Computed values

HfSeHBr, neutral Se vacancy (VSe) in a sheet, 36-atom supercell / EV93 (remark: doubtful) / IP 4.69 eV